First-principles data

the gas-phase reaction ZrCpCl3 → ZrCl3 + Cp was studied in optB88-vdW//PBE0-D3(BJ) (remark: not checked against measurements), where its molar enthalpy of reaction at 298 K equals 398.4 kJ/mol.
Within r²SCAN+rVV10, MoOF4 adsorbed on a full inhibitor layer of bis(dimethylamino)dimethylsilane (bound by SiMe2(NMe2)2 → SiC4H12N* + C2H6N*; 1.1 per nm²), less one molecule per cell, on bare TiN(100) (1.78 nm² cell) (remark: its electronic state is in doubt) is found to have a d(F_ads–Ti_surf), shortest of 2.00 Å, a d(Mo_ads–N_surf), shortest of 2.09 Å, an elevation of the precursor's Mo above the highest non-hydrogen atom of the undisturbed layer of -0.9 Å and a sum of the Bader net atomic charges over the adsorbed molecule of -1.56 e.
Al-Ta co-doped m-HfO2 (P21/c), 6.25 cat% Al and 6.25 cat% Ta (zero external stress, random alloy modelled by one Hf28Al2Ta2O64 SQS) was studied in DFT-PBEsol, where its ⟨ε^S⟩, static relative permittivity equals 18.8, its minimum principal static dielectric constant (clamped, constant strain) equals 15.6, its intermediate principal static dielectric constant (strain-clamped) equals 19.6 and its highest principal component of the static clamped-strain permittivity equals 21.4.
Within DFT (r2SCAN), a Ga atom (bonded to 4 O; 3.54 Å from the defect) at an O vacancy holding one H (charge -1; as H on metal; the missing O was bonded to 2 In and 1 Ga; nearest metals Ga at 1.6 Å, In at 2.1 Å, In at 2.7 Å, Ga at 3.5 Å and Ga at 3.6 Å) in a-InGaZnO4 cooled at a rate of 270 × 10¹² K/s (remark: not checked against measurements; a learned potential made the glass; it may ionize in a larger cell; metals trap two of the electrons, and in HSE06 such forms are almost never as stable as charge +1; without the cell's charged background, about 0.2 eV higher per unit of positive charge; with the core hole its sign may differ) is found to have a Ga 1s binding energy shift in the initial-state approximation, relative to the Ga mean in the pristine film of -0.04 eV and an initial-state Ga 1s core-level shift (CLS) from the same atom's binding energy in the pristine structure of -0.31 eV.
The Cr solute–vacancy exchange jump into a neighboring Ta site of cubic Ta [Im-3m] (jump distance 2.86 Å, fractional displacement (0.5, 0.5, 0.5)) was studied in RPBE + a wind-force scattering model (remark: the same calculation in r2SCAN missed its lab check; the functionals differ widely; its sign is often wrong in transition metals), where its electron-wind coefficient K = Z*_wind ρ for current along the jump (negative for a push along the electron flow) equals 78 μΩ-cm.
N bound to the Al vacancy in cubic RuAl [Pm-3m] (1 Al and 4 Ru around N, one Ru hop giving V_Ru + Ru_Al, vacancy E_f included, N uptake from NH3 with H2 evolution, removed Al relative to its elemental phase) was studied in RPBE on rescaled r²SCAN geometries (remark: not checked against measurements), where its energy of solution ΔE_sol (ZPE not included) equals 4.77 eV and its solution energy with zero-point vibrational energy (ZPVE) evaluated at the r2SCAN level equals 4.38 eV.
Within harmonic transition-state theory on RPBE//rev-vdW-DF2, SiH4(ads) → SiH3(ads) + H(ads) on TiSi2(111) (C54 phase, Si termination, Cl precoverage 10.3 nm⁻²) (surface cell area 1.36 nm²) (remark: the surface itself rearranges; the layer rearranges into a lower form than its reference; an adsorbed state may be short-lived; the layer has a lower arrangement that the search missed; counts from the reactant's rearranged layer; the top may be too high, as its layer is in a higher form than the reactant's; may include a further rebuilding of the surface) is found to have a lg(k_rev/s⁻¹) at 300 °C, site-normalised, unit coverages of 3.4.
Within ωB97M-V//ωB97X-D3(BJ), gaseous MoO2(NH2)2 (name: diamidodioxomolybdenum) (remark: not checked against measurements) is found to have a vertical IP of 9.83 eV, an AIE of 9.57 eV, an adiabatic electron affinity EA_ad of 1.19 eV and a VDE (anion) of 2.36 eV.
Within r²SCAN-D4//ωB97X-D3(BJ), the gas-phase dissociative ionization e⁻ + TaI4 → TaI3 + I⁺ + 2 e⁻ (remark: not checked against measurements; includes a large, rough spin-orbit shift; a ground state's spin is unsure) is found to have a thermodynamic energy threshold E_thr at 0 K of 13.54 eV.
Within ωB97M-V/SMD//B3LYP-D4 with 12 explicit outer waters, aqueous [Sn(OH)6]²⁻ (octahedral, singlet) is found to have an avg. total IAO charge on outer H₂O of -0.73 e.
Within PBE0-D3(BJ)/SMD//B3LYP-D4, the aqueous reaction NH2OH + Ge(OH)3(OGe(OH)3) → Ge(OH)3(ONH2) + Ge(OH)4 (undissociated molecules at 1 mol/L in pure water, no explicit solvent) (remark: checked against only a few measurements) is found to have a Gibbs free energy of reaction at 25 °C of 8.3 kJ/mol.
Within DFT (r2SCAN), hexagonal Si3N4 [P63/m] (β-Si3N4 type, [10-11] tension, other stress components relaxed) is found to have a deformation energy ΔE at 15% strain in tension of 232.5 meV atom⁻¹, a deformation energy ΔE at 17.5% strain in tension of 310.9 meV atom⁻¹, a deformation energy ΔE at 20% strain in tension of 397.0 meV atom⁻¹, a deformation energy ΔE at 22.5% strain in tension of 489.0 meV atom⁻¹, a deformation energy ΔE at 24% strain in tension of 547.1 meV atom⁻¹ and a deformation energy ΔE at 25% strain in tension of 583.5 meV atom⁻¹.
Within r²SCAN+rVV10, one N2 molecule in Si4O5N2 (amorphous) (bottleneck in one glass model, ring made of 6 Si, 3 N and 3 O atoms, centred 1.89 Å from the nearest unperturbed host atom, closest guest–host contact N–O at 2.50 Å) (remark: not checked against measurements; a learned potential made the glass) is found to have a permeation activation energy EP (maximum along the most favorable pathway through the glass, measured from the free gas) of 1.42 eV, an activation energy for diffusion, from the most stable site to the top of the easiest path through the glass of 1.72 eV and a permeation-barrier zero-point correction ΔE_ZPE of 0.06 eV.
Within r²SCAN+rVV10, one Cr atom on suspended single-layer 1H-WS2 containing one W vacancy (at its landing site) is found to have a QB(Cr) of 1.19 e, a Hirshfeld magnetic moment of Cr of 0.47 μB, a N↑ − N↓ of 0 μB, a minimum Cr–S distance of 2.33 Å and a minimum Cr–W distance of 3.16 Å.
Within LC-ωPBE-D3(BJ)/SMD//B3LYP-D4, the Si-N cleavage reaction in the SiN_x wet etch by aqueous H3PO4 (model cluster SiF3-NHSiH3) (3 additional explicit H₂O, etchant at 1 mol L⁻¹, associative reaction path) (remark: this method missed its lab check) is found to have a free energy of adduct intermediate IM3 with respect to the isolated reactants at 25 °C of -40.9 kJ/mol, a Gibbs energy of the fourth transition state relative to the separated reactants (Si-N breaks and 3 H transfers, 25 °C) of 6.3 kJ/mol and a ΔG of the product complex vs. separated reactants (25 °C) of -47.2 kJ/mol.
wurtzite-type AlN with boron substituted on 8.33% of the cation sites ((0001) film, +1% epitaxial strain, one Al44B4N48 SQS supercell, single-domain state) was studied in r²SCAN+rVV10, where its clamped-ion piezoelectric stress constant e33 equals -0.40 C m⁻², its internal-strain contribution to the piezoelectric constant e33 equals 2.02 C m⁻² and its clamped-ion elastic stiffness constant c33 equals 474 GPa.